| crystal | case | method | remark | result |
|---|---|---|---|---|
| α-cristobalite SiO₂(101) at a coverage of 4.9 NH₂ nm⁻² | band of the N-H stretch of weakly hydrogen-bonded NH2 bonded to Hf and Si (one mode per cell) at the reacting site after the step N-H* + Hf(NEtMe)4 → N-Hf(NEtMe)3* + HNEtMe, 1.6 nm² surface cell | DFT-PBEsol | such values missed their lab check in r2SCAN+rVV10; one of several forms of this termination; the product may have lower forms | harmonic wavenumber 3085 cm-1 |
| dimerized Si(100) slab (2×1 reconstruction, one terminal H per dimer atom) | band of the symmetric Si-O stretch of O bonded to C and Si (mixed with the Si-C stretch of CH2 bonded to C and Si; one mode per cell) at the reacting site after the step Si-H* + Si(nPr)(OMe)3 → Si-Si(nPr)(OMe)2* + MeOH, 1.2 nm² surface cell | r2SCAN+rVV10 | the product may have lower forms | harmonic wavenumber 764 cm-1 |
| hydroxylated m-HfO₂(-111) (2.3 terminal OH and 2.3 μ-OH per nm²) | band of the bend of OH bonded to two Hf (the 3rd highest in wavenumber of 5 such; one mode per cell) at the reacting site before the step O-H* + O-HfCl3* → (O)2HfCl2* + HCl (earlier: HfCl4 binds at O-H and loses Cl as HCl), 1.3 nm² surface cell | DFT-PBEsol | such values missed their lab check in r2SCAN+rVV10 | harmonic wavenumber 733 cm-1 |
| (0001) face of beta-Si₃N₄ carrying 6.0 NH₂ sites and 6.0 NH sites per nm² | band of the antisymmetric N-H stretch of weakly hydrogen-bonded NH2 bonded to Si (one mode per cell) at the reacting site after the step N-H* + SiMe3Cl → N-SiMe2Cl* + CH4, 1.5 nm² surface cell | r2SCAN+rVV10 | such values missed their lab check in r2SCAN+rVV10; the product may have lower forms | harmonic wavenumber 3584 cm-1; harmonic wavenumber with D in place of H 2641 cm-1 |